DFT results

Ni$_2$Ga$_3$ [P$\bar{3}$m1] / r²SCAN+rVV10 / mass density 8.07 g cm⁻³ / cohesive energy (E$_{coh}$) 4.22 eV per atom / density of states at the Fermi level 0.258 per eV per atom